Simulation summary

* low-density a-InGaZnO4 (ρ = 4.75 g/cm³), In atom (bonded to 5 O; 3.05 Å from the defect) at interstitial H (charge -1; as H on metal; nearest metals In at 1.8 Å, Ga at 3.0 Å, Ga at 3.0 Å, In at 3.0 Å and Zn at 3.1 Å): LAK on r2SCAN geometries (remark: such values missed their lab check, which had only other elements; a learned potential made the glass; usually not the lowest form at this charge) C_Q(¹¹⁵In) 297 MHz